Computed values

crystal & space group & functional & result \\
\hline
cadmium tin oxide (CdSnO2) & No. 107 & PBE+D3(BJ) & formation energy -1.21 eV per atom \\
tungsten digermanide (WGe2) & No. 139 & r²SCAN & volume 15.1 Å³ per atom \\